Ba2AuGaTe5 [Cmc21] / r2SCAN+rVV10 / Ba 5p orbital occupancy per atom 6.0 / centroid of the occupied Ba 5p PDOS (E_F = 0) -14.07 eV / Au 5d orbital occupancy per atom 9.7 / centroid of the occupied Au 5d PDOS (E_F = 0) -4.56 eV / Ga 4s orbital occupancy per atom 1.2 / centroid of the occupied Ga 4s PDOS (E_F = 0) -7.58 eV
Mo6NiSe8 [No. 1] / HSE06 / calculated bandgap 0.0 eV
La2CaAs2 [No. 127] / r2SCAN+rVV10 / density of states at the Fermi level 0.31 per eV per atom
GaIrV [No. 63] / r²SCAN / V 3d PDOS at E_F (states/eV/V atom) 0.92 / Ir 5d PDOS at E_F (states/eV/Ir atom) 0.33 / Ga 4s PDOS at E_F (states/eV/Ga atom) 0.020 / Ga 4p PDOS at E_F (states/eV/Ga atom) 0.12
Sn2Ag9Ca [No. 166] / r²SCAN / ε_2 at 0.5 eV excluding the intraband (Drude) term 103 / ε_2 at 0.75 eV excluding the intraband (Drude) term 64 / ε_2 at 1 eV excluding the intraband (Drude) term 59 / ε_2 at 1.25 eV excluding the intraband (Drude) term 48 / ε_2 at 1.5 eV excluding the intraband (Drude) term 28 / ε_2 at 2 eV excluding the intraband (Drude) term 12
NaCl-type scandium bismuthide / r2SCAN+rVV10 / compression modulus 66 GPa
AuLa3SiSe7 [No. 173] / r2SCAN+rVV10 / calculated min. direct gap (incl. SOC) 1.95 eV
NaZnCo2F8 [Cmmm] / r2SCAN+U / energy separation to the next valence band of the same spin 0.90 eV
AuYAs2 [No. 64] / r²SCAN / centroid of the occupied As 4p PDOS (E_F = 0) -3.08 eV
CoAgCaF6 [No. 9] / r2SCAN+U / average volume per atom 14 Å3/atom
TiTa6Ru5 [Cmmm] / r²SCAN / formation enthalpy -0.4 eV atom⁻¹
Zn10Cu2Sr [No. 69] / r²SCAN / reflectance at a wavelength of 450 nm 71 % / reflectance at a wavelength of 550 nm 72 % / reflectance at a wavelength of 633 nm 73 % / reflectance at a wavelength of 650 nm 73 %
ZrRbCsF6 [No. 163] / r²SCAN / energy separation ΔE to the next valence band 0.00 eV
BaSrPuO6 [P312] / r2SCAN shifted to the HSE06 gap + SOC / refractive index perpendicular to the c axis at 589 nm 2.25 / c-axis refractive index at 589 nm 2.29
SnNiBa [No. 12] / r²SCAN / compression modulus 31 GPa
LaLiCs2F6 [No. 225] / r²SCAN / nearest-neighbour bond length d(Li–F) 2.16 Å / nearest-neighbour bond length d(La–F) 2.33 Å / nearest-neighbour bond length d(Cs–F) 3.17 Å
Rh2NiLa [No. 166] / r²SCAN / perceptual lightness L* 82 / a* 2 / CIELAB yellow-blue coordinate b* 4 / chroma (C*_ab) 4
Mg2IrZn2 [C2/c] / r²SCAN / Ir 5d PDOS at E_F (states/eV/Ir atom) 0.65 / Zn 3d PDOS at E_F (states/eV/Zn atom) 0.008
Sc6CO3N2 [C2/m] / r²SCAN / compression modulus 192 GPa
Cu2BaSi3 [No. 63] / r²SCAN / principal EFG component V_zz at the Ba site 3.34 ×10²¹ V/m² / electric field gradient asymmetry η at the barium nucleus 0.47 / magnitude of the Ba quadrupole coupling constant 19.0 MHz / highest ν_NQR(Ba) 9.87 MHz / principal EFG component V_zz at the Cu site -3.34 ×10²¹ V/m² / electric field gradient asymmetry η at the copper nucleus 0.72
ZnAg2MgBa [No. 44] / r²SCAN / nearest-neighbour bond length d(Ag–Zn) 2.71 Å / nearest-neighbour bond length d(Mg–Zn) 2.81 Å / nearest-neighbour bond length d(Ba–Ag) 3.43 Å
IrRhNb6 [No. 200] / r²SCAN / bare plasma frequency ω_pl 3.93 eV / root mean square (RMS) electron velocity on the Fermi surface 4.35 ×10⁵ m/s / figure of merit ρ_0λ 14.9 ×10⁻¹⁶ Ω m²
Co3P4O16 [No. 14] / r2SCAN+U / average volume per atom 13 Å3/atom
Sc6GeSe5 [No. 12] / r²SCAN / resistivity–mean free path product along the worst axis 18.4 ×10⁻¹⁶ Ω m²
Ba3Bi2Sb4 [C2/m] / r2SCAN+rVV10 / calculated SOC-corrected band gap 0.00 eV
IrSbTe [P213] / r²SCAN / K/μ 1.51 / v_l 4.80 km/s / transverse wave speed c_T 2.85 km/s / mean acoustic wave velocity 3.15 km/s / characteristic Debye temperature Θ 333 K / amorphous limit of the lattice thermal conductivity 0.74 W m-1 K-1
InAu2CaBa [No. 119] / r²SCAN / reflectance at a wavelength of 450 nm 51 % / reflectance at a wavelength of 550 nm 53 % / reflectance at a wavelength of 633 nm 62 % / reflectance at a wavelength of 650 nm 61 %
Ca2In2Bi3 [C2/m] / r2SCAN+rVV10 / resistivity–mean free path product along the worst axis 278 ×10⁻¹⁶ Ω m²
VFeZnO4 [No. 12] / r2SCAN+U / nearest-neighbour bond length d(Zn–O) 1.96 Å / nearest-neighbour bond length d(V–O) 1.99 Å / nearest-neighbour bond length d(Fe–O) 2.01 Å
Sr3Hf2ZrAs6 [C2/m] / r²SCAN / G 49.6 GPa / modulus of elasticity 122 GPa / Poisson's ratio 0.23 / crystal density 6.49 g/cm³ / B 73.7 GPa / A^U 0.73
Zr3Rb2OF12 [No. 166] / r²SCAN / F 2p orbital occupancy per atom 5.6 / normalized first moment of the occupied F 2p projected density of states about the VBM -2.03 eV
Ag2NaTeCl8 [No. 10] / r2SCAN+rVV10 / calculated bandgap 0.0 eV